We ran r2SCAN+rVV10 on an isolated slab of 6 cation layers cleaved from bulk rutile TiO₂ (P42/mnm) along the (110) plane ((2×1) surface supercell, unpassivated, 1 La_Ti + 1 F_O per 38 Å², dopants in the top cation layer) (remark: this method missed its lab check) and found that its segregation energy from the film's middle (negative if favorable) is -1.918 eV per La.
We ran PBE0-D3(BJ)/SMD//B3LYP-D4 on Cd–S oxidation by Br₂(aq) in CdS modeled as the Cd(OH)(H₂O)₂-SH cluster (3 more waters included explicitly, 1 mol dm⁻³ etchant, oxidation proceeds stepwise) (remark: this method missed its lab check; the change with temperature is unreliable; the metal has fewer neighbors than in many solids, so may react far more easily than its film; the metal may hold too few waters; ωB97M-V's barriers on metals are below measured ones) and found that its log10 of the Eyring rate per bond in s⁻¹ (80 °C, 1 mol/L of etchant) is 5.7.
When a 6-atom Nb cluster on bare β-Si3N4(0001) (lowest heaped or upright form) is calculated with r2SCAN+rVV10 (remark: an atom lies within the surface; the surface is metastable, as it has a lower form), the shortest Nb-Nb distance within the cluster is 2.47 Å, the shortest distance to a surface N atom is 2.06 Å, the net Bader charge on the cluster is 4.81 e, the net Hirshfeld spin moment on the cluster is 1.5 μB and the adhesion energy against the free cluster frozen in this shape (positive if bound) is 22.33 eV.
When a W substitutional on Ga in wurtzite gallium nitride (q = +1, 2 unpaired spins) is calculated with PBEsol (partly with r2SCAN force constants) + T-matrix (remark: not checked against measurements; the defect's scattering is probably a little low; a charged defect's resonance can depend on the cell's size; leaves out scattering by the defect's spin or reorientation; from a small supercell, whose images affect the defect strongly), the lowest resonant phonon-scattering frequency (sharp or broad, from the scattering phase shifts) is 2.2 THz.
When Th diffusion along the coincidence interface of Ir(111) with bcc Ta(110) (matched at 6:5 surface cells, rotated by 19.5°, Ta strained by 0.8% and -1.3%) is calculated with RPBE (remark: the same calculation in r2SCAN missed its lab check; an idealized interface), the segregation energy from its most stable site in bulk Ir (negative if bound) is -0.65 eV.
When CHCHCCHCH* → CHCHCCHC* + H* on Si-terminated HfSi(210) (b < c < a) is calculated with harmonic transition-state theory on r2SCAN+rVV10//rev-vdW-DF2 (remark: the same calculation in rev-vdW-DF2 missed its lab check on barriers), the log10 of the forward rate constant in s⁻¹ (200 °C) is 3.4, the log10 of the forward rate constant in s⁻¹ (300 °C) is 5.1, the log10 of the forward rate constant in s⁻¹ (400 °C) is 6.3 and the log10 of the backward rate constant in s⁻¹ (300 °C, per site at unit coverages) is 6.0.
When Li on Ge's site in rutile GeO2 [P42/mnm] is calculated with hybrid DFT (HSE06) (remark: the host's gap may be too narrow), the transition level above valence band (+1/0) is 0.43 eV, the transition level below conduction band (+1/0) is 3.34 eV, the transition level above valence band (-2/-3) is 1.43 eV and the transition level below conduction band (-2/-3) is 2.35 eV.
When the reaction Cu(hfac)2* → Cu(CF3C(O)CC(CF3)O)(hfac)* + H* on Al/Cu-terminated θ-CuAl2(101) (hfac: hexafluoroacetylacetonate) is calculated with harmonic transition-state theory on r2SCAN+rVV10//rev-vdW-DF2 (remark: the same calculation in rev-vdW-DF2 missed its lab check on barriers; the surface itself rearranges; the barrier may be far too high, as the path may not begin at the reactant's lowest pose; it probably has a faster way to split), the log10 of the backward rate constant in s⁻¹ (300 °C, per site at unit coverages) is 4.1 and the log10 of the reaction probability per collision from the gas (300 °C) is 0.0.
When the Pt(111)/wz-Al₀.₆₇Sc₀.₃₃N(0001)/Pt(111) heterostructure under short-circuit conditions (8 cation planes thick, ordered alloy with zigzag chains of the rarer cation, fcc Pt strained to fit the film, abrupt single-domain model, with Ga in place of all the outermost cations at its top interface) is calculated with PBEsol with a finer k-mesh on r2SCAN+rVV10 geometries (remark: not checked against measurements), the energy difference between the polarities (polarized up minus down) is -0.53 J/m².
When the etch step (*NH)SiF(CH3)2 + HF(g) + H2O(g) → *NH2 + H2O(g) + SiF2(CH3)2(g) (HF breaking the last Si-N back bond, with H2O as the proton's relay) on low-cristobalite SiO₂(101) carrying 4.9 single silanol (≡Si–OH) sites per nm² (1.63 nm² slab model) is calculated with RPBE//r2SCAN+rVV10 (remark: r2SCAN+rVV10 missed its lab check on barriers; a higher saddle may lie on the way), the activation barrier (from the adsorbed state) is 1.06 eV, the transition-state energy (relative to the separated reactants) is 0.24 eV, the reverse barrier (from the adsorbed products) is 1.18 eV and the overall barrier (largest rise from any state to a later one, desorption included) is 1.06 eV.
When an O atom (neighbours Zn at 1.86 Å (which has 4 O), Zn at 1.91 Å (5 O), In at 2.04 Å (5 O); H at 2.17 Å; 2.16 Å from the defect) at an O vacancy with one H 2.5 Å away (charge -1; as H on metal; the missing O was bonded to 1 In and 3 Zn; the metals nearest to the vacant site are Zn at 1.5 Å, Zn at 1.7 Å, In at 2.1 Å, Zn at 2.1 Å and Zn at 3.1 Å) in amorphous In-Zn-O with In:Zn = 1:3 is calculated with LAK on r2SCAN geometries (remark: such values missed their lab check; a learned potential made the glass; it may ionize in a larger cell; metals trap two of the electrons, and in HSE06 such forms are almost never as stable as charge +1), the quadrupole coupling C_Q of ¹⁷O is 4.31 MHz and the field-gradient asymmetry η is 0.37.
We ran dielectric-dependent r2SCAN hybrid on r2SCAN geometries on substitutional B on the Si site at the Si core of a Lomer dislocation in silicon carbide (SiC) [F4̄3m] (Burgers vector 1/2⟨110⟩, line along ⟨110⟩, glide plane (001), core structure: 5/7 ring, one defect per 12.3 Å of line) (remark: the same calculation in r2SCAN missed its lab check in Si; the crystal between the cell's cores is strongly sheared) and found that its binding energy to the dislocation (positive if they attract, Fermi level at mid-gap, charge +1 at the core and -1 in the bulk) is 1.20 eV.
When the reaction MoO2I* → MoO2* + I* on Si-terminated Mo5Si3(110) is calculated with harmonic transition-state theory on rev-vdW-DF2 (remark: this method missed its lab check on barriers; an earlier saddle may be higher; no saddle, and the path may rise further), the log10 of the forward rate constant in s⁻¹ (200 °C) is 9.9, the log10 of the forward rate constant in s⁻¹ (300 °C) is 10.4, the log10 of the forward rate constant in s⁻¹ (400 °C) is 10.8 and the log10 of the backward rate constant in s⁻¹ (300 °C, per site at unit coverages) is 10.4.
We ran rev-vdW-DF2 on CH₃CH₂CH₂CH₂* on Al/Cu-terminated η2-CuAl(001), Miller indices in the b < c < a setting (remark: this method missed its lab check) and found that its formation energy (against CH4(g) and H2(g)) is 1.74 eV.
We ran DFT (r2SCAN) on Mo substituted for Ti at the (113) twin boundary in TiSi₂ (C54 structure) (1.4 solutes/nm², a < b < c setting) (remark: not checked against measurements; the solute's site lies off the boundary plane) and found that its segregation energy from the same sort of site in bulk TiSi2 (negative if bound) (most stable site) is -0.04 eV.
We ran HSE06 ΔSCF on a Ge atom (bonded to 2 Si at 2.39 to 2.69 Å and 2 Ge at 2.45 to 2.52 Å; 2.1 Å from the defect's centre; 6.6 Å into the Si0.5Ge0.5 from the interface) at a Ge vacancy (charge -2; 7.8 Å into the Si0.5Ge0.5 from the interface) in a stack of Si₀.₅Ge₀.₅ grown pseudomorphically on Si(001) (remark: atoms' shifts narrowly missed their lab check; one small model of the interface) and found that its core-level Ge 2p binding-energy shift (relative to the mean line inside the Si0.5Ge0.5 without the defect) is -0.90 eV.